Computed values

compound, space group, system, method, result
Ni5CuGa6, Cmmm, -, DFT (r2SCAN), Bader volume averaged over Ni sites 12.1 Å³; Bader volume averaged over Cu sites 11.9 Å³; Bader volume averaged over Ga sites 12.1 Å³
Y₃Pt₄In₄, Immm, -, DFT (r2SCAN), ΔEf -0.99 eV atom⁻¹
W₄Cr₃, P6/mmm, -, DFT (r2SCAN), W 5d projected DOS at the Fermi level (states/eV per W atom) 0.89; Cr 3d projected DOS at the Fermi level (states/eV per Cr atom) 1.20
LaRuIn₅, P4/mmm, -, DFT (r2SCAN), free-carrier plasma energy without interband screening 4.34 eV; lowest of the three principal unscreened plasma energies 4.08 eV; lowest plasmon energy 12.31 eV; solar absorptance at zero transmittance 41 %; visible light transmittance of a 10 nm film 19 %; width of the hyperbolic frequency range 0.00 eV
Sr₂ZnH₆, P3̄m1, -, DFT (r2SCAN), mean atomic volume 11.4 Å3/atom
La₃Pt₈Sn, R3m, 119Sn Mössbauer spectrum, DFT (r2SCAN), Sn isomer shift relative to CaSnO₃ or SnO₂ 2.39 mm/s; ΔEQ(Sn) 0.17 mm/s; EFG tensor eigenvalue Vzz for Sn -2.02 ×10²¹ V/m²; tin electric field gradient (EFG) asymmetry parameter 0.00
Na₂Mo₄O₁₃, P1̄, -, r2SCAN shifted to the HSE06 gap, n(0) 2.14; high-frequency dielectric constant ε∞ 4.59; refractive index n (λ = 589 nm) 2.23; static electronic birefringence 0.083; birefringence at a wavelength of 589 nm 0.092; Abbe no. 18
Pd₂Cu₂Sb, R3̄m, -, DFT (r2SCAN), reflectivity (450 nm) 39 %; reflectivity (550 nm) 44 %; reflectivity (633 nm) 58 %; reflectivity (650 nm) 61 %